crystal & method & remark & log10 of the high-pressure rate constant in s⁻¹ (200 °C) & log10 of the high-pressure rate constant in s⁻¹ (300 °C) & log10 of the high-pressure rate constant in s⁻¹ (400 °C) \\
\hline
the gas-phase reaction BH2(tBu) → BH3 + Me2C=CH2 & transition-state theory on r2SCAN-D4//PBE0-D3(BJ) & not checked against measurements; the saddle lies below the separated products & 4.6 & 6.8 & 8.0 \\
the gas-phase reaction As(NHMe)3 → AsH(NHMe)2 + HN=CH2 & transition-state theory on ωB97M-V//PBE0-D3(BJ) & not checked against measurements & -12.1 & -7.7 & -4.5 \\
gas-phase reaction TiCl3(NHEt) → TiHCl3 + HN=CHMe & transition-state theory on r2SCAN-D4//PBE0-D3(BJ) & not checked against measurements; the saddle lies below the separated products & -8.1 & -4.4 & -1.8 \\
gas-phase reaction HfCp(OiPr)3 → HfCpH(OiPr)2 + Me2CO & transition-state theory on ωB97M(2)//PBE0-D3(BJ) & not checked against measurements; the saddle lies below the separated products & -8.4 & -4.5 & -1.8 \\
gas-phase reaction La(OiPr)3 → La(OH)(OiPr)2 + propene & transition-state theory on r2SCAN-D4//PBE0-D3(BJ) & not checked against measurements & -16.2 & -11.0 & -7.4 \\
gas-phase reaction BMe2(tBu) → BHMe2 + Me2C=CH2 & transition-state theory on CCSD(T)//PBE0-D3(BJ) & not checked against measurements & -3.7 & -1.0 & 0.9 \\
gas-phase reaction Si(OMe)3(StBu) → Si(OMe)3(SH) + Me2C=CH2 & transition-state theory on PBE0-D3(BJ) & not checked against measurements & -7.8 & -4.0 & -1.3 \\
the gas-phase reaction SiH3(tBu) → SiH4 + Me2C=CH2 & transition-state theory on PBE0-D3(BJ) & not checked against measurements & -24.9 & -18.2 & -13.5 \\
gas-phase reaction Si(NMe2)3(OiPr) → Si(NMe2)3(OH) + propene & transition-state theory on PBE0-D3(BJ) & not checked against measurements & -14.4 & -9.5 & -6.0 \\
gas-phase reaction TiCl3(OiPr) → TiCl3(OH) + propene & transition-state theory on r2SCAN-D4//PBE0-D3(BJ) & not checked against measurements & -7.3 & -3.6 & -0.9 \\
the gas-phase reaction AlMe2(NHEt) → AlHMe2 + HN=CHMe & transition-state theory on PBE0-D3(BJ) & not checked against measurements; the saddle lies below the separated products & -3.1 & -0.3 & 1.7 \\
gas-phase reaction PH2I → PH + HI & transition-state theory on ωB97M-V//PBE0-D3(BJ) & not checked against measurements; spin-contaminated; the products need a change of spin & -15.9 & -10.5 & -6.6 \\